Simulation summary

amorphous oxide with a metal composition of In:Ga:Zn = 2:1:2, O atom (neighbours Zn at 1.94 Å (which has 4 O), Zn at 1.95 Å (5 O), Zn at 1.96 Å (4 O), Zn at 2.02 Å (4 O)), defect-free, melt-quenched sample 5, broadened by 1 eV, energy scale aligned to the experimental peak of ZnO by r2SCAN with a full core hole (remark: such values missed their lab check; a learned potential made the glass) => O K-edge absorption onset at a cross section of 0.25 Mb 532.56 eV, E_centroid (O K-edge XAS, 528–548 eV) 538.71 eV, E_peak (O K-edge XAS, peak 1 of 2) 535.8 eV, O K-edge XAS peak position (peak 2 of 2) 542.6 eV
ordered Ga₀.₇₅Al₀.₂₅P in P4̄3m, substitutional Hf impurity at the Ga site, ordered alloy, at the chemical-potential limit that minimizes the defect formation energy, μ_Hf = -1.82 eV and μ_Ga = 0 eV referenced to the elements by r2SCAN with HSE06 band edges (remark: the defect may not keep this charge in a larger cell; not checked against measurements) => defect formation energy at the valence band maximum (q = -2) 7.90 eV
rocksalt magnesium oxide, substitutional C impurity at the O site, μ_tot(q = +3) = 1 μB, μ_tot(q = +2) = 2 μB, q = +3 in a metastable atomic configuration by DD-r2SCAN (remark: it has rearranged away from the named sites; one charge is never the lowest (negative U); such values missed their lab check) => Eem for electron capture at q = +3 (vertical, if radiative) 3.80 eV, vertical photoionization energy for electron emission from charge state +2 8.43 eV, vertical emission energy for radiative hole capture at charge state +2 0.20 eV, vertical photoionization energy for hole emission from charge state +3 4.82 eV
H interstitial close to the Si(001)/Si₂N₂O interface, z = 0.1 Å into a-Si₂N₂O (z = 0 at interface 2), nearest bonded atoms 1 N at q = +1 and 1 Si at q = -1 by hybrid DFT (HSE06) (remark: one site in one model) => integrated spin density in charge state 0 1 Bohr magnetons, nearest-neighbour distance of the H atom (H–Si), q = 0 1.468 angstrom, Q(H) from IAO analysis, charge state 0 -0.14 e, maximum on-site spin moment from Hirshfeld partitioning, on Si, charge state 0 0.37 Bohr magnetons
the reaction Mo((CH3)3CN)2Cl2* → Mo((CH3)3CN)Cl2* + (CH3)3CN* on Mo(110) precovered with 6.8 Cl per nm², 1.75 nm² cell by harmonic transition-state theory on optB88-vdW//rev-vdW-DF2 (remark: the same calculation in rev-vdW-DF2 missed its lab check on clean surfaces' barriers; a ligand has nearly left the adsorbed molecule; may be too fast, as any rise to the separated fragments isn't counted) => log10(kf/s⁻¹) at 200 °C 4.6, log10(kf/s⁻¹) at 300 °C 6.0, log10(kf/s⁻¹) at 400 °C 6.9
Al(CH₂CHCH₂)Cl₂/Ni₂Al₃(101̄1) (Al-terminated) by optB88-vdW//rev-vdW-DF2 (remark: the same calculation in rev-vdW-DF2 missed its lab check) => E_ads (negative if bound) -2.86 eV, energy of formation from Al(s), CH₄(g), HCl(g) and H₂(g) -1.90 eV
AlN(101̄0) with NH₂ and H coadsorbed on all surface Al and N sites, respectively (one per site), reaction N-AlMe2* + H → N-AlMe(CH2)* + H2 (hydrogen abstraction by a radical; following N-H* + AlMe3 → N-AlMe2* + CH4; the grafted Al is bonded to one N and one NH2 of the surface), calculated in a cell of 0.93 square nanometers by rev-vdW-DF2//r2SCAN+rVV10 (remark: not checked against measurements) => binding energy of the reactant to the surface (negative if bound) -0.33 eV
molybdenum phosphide (MoP) in P6̄m2, substitutional vanadium impurity at the Mo site, Δμi ≤ 0 and vacancy E_f ≥ 0 as the only bounds on the rich limits, no limits from other compounds by RPBE on r2SCAN geometries (remark: not checked against measurements) => defect formation energy of dissolved V, Mo-rich chemical potentials, bulk V reference -0.33 eV, defect formation energy of dissolved V, P-rich chemical potentials, bulk V reference -1.58 eV